Simulation summary

We ran DFT (r2SCAN) on Ag2PbO2 (silver plumbite) in #15 and found that its electron band mass is 0.53 m₀. When Ba2ScTaO6 in P4/mmm (-3.6% biaxial strain in the (001) plane, other dimensions held) is calculated with DFT (PBE) (remark: doubtful), the electron band mass is 0.42 m₀. We ran SCAN on HfSiO4 (hafnium(IV) silicate) in #216 and found that its electron band mass is 0.64 m₀. When ordered Cd0.8Hg0.2S in #44 ((001)-plane biaxial strain: +2%) is calculated with DFT (PBEsol), the electron band mass is 0.08 m₀. When GaBO2S in Ima2 is calculated with PBE+D3(BJ), the electron band mass is 0.37 m₀. When ordered GaSe0.75S0.25 in #156 ([1-100] axis strained uniaxially by +2%) is calculated with PBEsol+D3(BJ), the electron band mass is 0.11 m₀. When KBiTi2O6 in #121 is calculated with r²SCAN+rVV10 (remark: doubtful), the electron band mass is 1.23 m₀. We ran DFT (PBE) on Ga2B3P5 in #44 (+2.4% [001] uniaxial strain, lateral dimensions fixed) (remark: doubtful: the gap is so narrow that the bands may be inverted) and found that its electron band mass is 0.33 m₀. We ran DFT (PBEsol) on CsRbI2 in P4/mmm and found that its electron band mass is 0.31 m₀. We ran vdW-DF-cx on Na2KS3 in Amm2 (+2.25% uniaxial strain along [100], other dimensions held) and found that its electron band mass is 0.52 m₀. When GaAl6NAs6 in #8 is calculated with AM05, the electron band mass is 0.11 m₀. We ran DFT (r2SCAN) on B2AsSb in #160 and found that its electron band mass is 0.30 m₀. When WMo3S4Se4 in #6 ((001)-plane biaxial strain: -2%) is calculated with GFN1-xTB (tight binding) (remark: doubtful: it relaxed to a cell whose proportions differ from the given one's by over 8%), the electron band mass is 0.98 m₀. We ran DFT (PBE) on InAlO3 in C2/m and found that its electron band mass is 0.24 m₀. We ran revPBE on YTaO4 in P21 and found that its electron band mass is 1.38 m₀. We ran RPBE on ScGaAl2O6 in #8 and found that its electron band mass is 0.47 m₀. When Cs4RhCuC4 in #164 is calculated with DFT (PBE) (remark: doubtful), the electron band mass is 0.47 m₀. We ran PBE+D3(BJ) on ScAgBr4 in #10 (-2.4% [001] uniaxial strain, lateral dimensions fixed) (remark: doubtful) and found that its electron band mass is 1.51 m₀. We ran DFT (PBE) on GeSc2Se2Te2 in I-4m2 and found that its electron band mass is 0.49 m₀. We ran LAK on Sr3AlAs3 in Cmce (-4.5% uniaxial strain along [100]) and found that its electron band mass is 0.52 m₀. We ran DFT-LDA on Sr3ZrTi2O9 in #164 ([0001] axis strained uniaxially by -3%) and found that its electron band mass is 0.53 m₀. We ran LAK on Pb3HfSn2O9 in Cmmm (remark: doubtful) and found that its electron band mass is 0.33 m₀. When CsRbClI in #99 ((001)-plane biaxial strain: -3.6%) is calculated with DFT (r2SCAN), the electron band mass is 0.39 m₀. We ran PBE+D3(BJ) on In2Ga2SSe3 in #156 and found that its electron band mass is 0.10 m₀.